## monoclinic digallium trisulfide [Cc], (010) face, d_slab = 12.8 Å
HSE06@PBE results
ionization potential: 6.61 eV

## Co3Pd [Imm2]
MACE-MPA-0 (machine-learned potential) results
energy of formation: 0.08 eV per atom

## BiSbSTe2 [Pm]
PET-OMat-S (machine-learned potential) results
lowest optical phonon at the zone centre (negative if imaginary): 31.94 cm⁻¹

## GaAlNAs [R3m], (112̄0) face, d_slab = 7.1 Å
DFT (PBE) results
ionization potential: 4.85 eV